bare RuAl(110), surface Ru atom (bonded to H, 6 Al and 4 Ru, and to Si of the adsorbate; 0.1 Å above the adsorbate-free surface's top heavy atom) beside reacted SiH2I2 (split into SiH (on Ru), H (on Ru), I (on Ru) and I (on Al and Ru)), coverage 1.00 per nm² by r2SCAN ΔSCF on r2SCAN+rVV10 geometries (remark: its lab check passed, but had no case like this; other products may be lower) -> Ru 3d5/2 relative binding energy (substrate line set to zero) 0.39 eV, Ru 3d5/2 initial-state shift vs. the substrate line 0.28 eV, final-state component of the Ru 3d5/2 CLS (referenced to the substrate line) 0.11 eV